First-principles data

LDA run on VSnS₂Se₂ (#156), biaxially strained by -0.8% in the (0001) plane finished: density of states within about 0.2 eV of the Fermi level = 0.393 states/eV per atom, spin polarisation near the Fermi level = 54.49 %, largest spin moment on one atom = 1.047 μB, energy relative to the unstrained cell = 0.895 meV/atom, mean in-plane stress, positive in tension = -0.997 GPa
LDA run on delta′-NbN (#194) finished: density of states within about 0.2 eV of the Fermi level = 0.290 states/eV per atom, mean Fermi velocity = 4.627 10⁵ m/s, energy relative to the WC type structure = 147.3 meV/atom